[r2SCAN+rVV10] NH2/NH-terminated β-Si3N4(0001) (6.0 NH2/nm², 6.0 NH/nm²), etch step (*N)TiF3 + HCl(g) → *NH + TiClF3(g) (HCl breaking the last Ti-N back bond; once the site has reacted with 2 HF; Ti in place of the reacting Si atom; the site also has a dative bond to *NH; the site also has a dative bond to *NH2), lateral cell size: 1.50 nm² (remark: the reference surface relaxed to a lower form): Ti-Cl distance at the transition state (a bond that the reaction forms) = 2.60 Å, N-H distance at the transition state (a bond that the reaction forms) = 2.11 Å, Cl-H distance at the transition state (a bond that the reaction breaks) = 1.36 Å, Ti-N distance at the transition state (a bond that the reaction breaks, shortest of 3) = 2.09 Å, Ti-N distance at the transition state (a bond that the reaction breaks, longest of 3) = 4.10 Å